Computed values

tetragonal HfTi2Al4 in I4/mmm, no. 139, (101) face, 4.1 Å film by r²SCAN+SOC -> density of states within about 0.2 eV of the Fermi level 1.410 states/eV per atom